First-principles data

RuCo4Si5 (space group Cmmm) by r2SCAN meta-GGA → theoretical band gap Eg 0.00 eV
ScZrN2(11-20) surface (space group R-3m, #166), t_film = 11.2 Å by r²SCAN+SOC (remark: doubtful: it includes the strain energy of another functional's geometry) → specific surface energy 2.98 J m⁻²
hexagonal Ga2S3 (space group P61), Li substituting for Ga (site 1 of 2), 1 in 12 by r²SCAN+SOC → theoretical largest energy gap near the Fermi level 2.143 eV, theoretical HOMO-LUMO gap 2.143 eV [observed: undoped Ga2S3 (α): optical gap 3.42 eV (77 K)]
Sr2PtAuN (space group P4/mmm), neutral Au vacancy, 30-atom cell by LAK → density of states within about 0.4 eV of the Fermi energy 0.426 states/eV per atom
ZnSnS3 (space group R-3, #148) by PET-MAD-S 1.6+D3(BJ) (machine-learned potential) → polycrystalline shear modulus in the Voigt-Reuss-Hill approximation 16.75 GPa, Young's modulus E in the Hill approximation 44.41 GPa, elastic stiffness constant C11 137.3 GPa, elastic stiffness constant C12 58.42 GPa, elastic stiffness constant C13 15.67 GPa, elastic stiffness constant C33 34.13 GPa
ZrSSe (space group P2/m) by r²SCAN+rVV10 → conduction-band effective mass 0.50 m_0
BaCa3Sb2O (space group I4mm, #107) by DFT (PBEsol) → hole eff. mass (directional harmonic avg.) 0.208 m_0, polycrystalline shear modulus in the Voigt-Reuss-Hill approximation 26.15 GPa, Young's modulus E in the Hill approximation 64.72 GPa, elastic stiffness constant C11 91.65 GPa, elastic stiffness constant C12 30.31 GPa, elastic stiffness constant C13 24.70 GPa
Pd2Ag7 (space group P-31m), Au substituting for Ag (next to 10 Ag and 2 Pd), 1 in 21 by PET-OMat-S (machine-learned potential) → ΔE_sub -0.19 eV
Rh2Cu2Zn3 (space group R-3m, #166) by DFT (PBEsol) → elastic stiffness constant C33 282.1 GPa, elastic stiffness constant C44 37.97 GPa, Poisson's ratio from the Hill-averaged bulk and shear moduli 0.372
barium trisulfide (space group P21212, #18), La(Ba) center (10-fold site), site fraction 1/8 by PBEsol+D3(BJ) (remark: doubtful: the moment doesn't fit the electron count, so bands are partly filled on this k-mesh) → M_tot per cell 0.741 μ_B, maximum atom-resolved spin moment 0.086 μ_B
CoPt2Cu (space group R3m, #160) by r2SCAN meta-GGA → density of states within about 0.2 eV of the Fermi energy 0.636 states/eV per atom, Fermi-surface average of vF 5.051 10⁵ m/s, spin polarization near EF -39.19 %, maximum atom-resolved spin moment 2.141 μ_B
NiCo2Ge2 (space group Pmma), Ga substituting for Co (10-fold site), 1 in 12 by DFT (PBEsol) → density of states within about 0.4 eV of the Fermi energy 0.666 states/eV per atom
Fe3Co2Ni3 (space group P4mm, #99) by HSE06 hybrid DFT → density of states within about 0.2 eV of the Fermi energy 0.401 states/eV per atom, spin polarization near EF -51.11 %, maximum atom-resolved spin moment 3.139 μ_B
ordered Ga0.125Al0.875N (space group Fmm2, #42), neutral V(N) center (site 2 of 5), 64-atom supercell, elemental reference states by GAM (remark: doubtful: it includes the strain energy of another functional's geometry) → formation enthalpy 3.57 eV
RbHgTlCl6 (space group P312), neutral O interstitial, 27-atom cell, from the pure elements by HSE06 hybrid DFT (remark: doubtful: it includes the strain energy of another functional's geometry) → formation enthalpy 0.91 eV
CoNiCu4 (space group R-3m, #166) by DFT (PBEsol) → cell volume per atom 13.2 Å^3/atom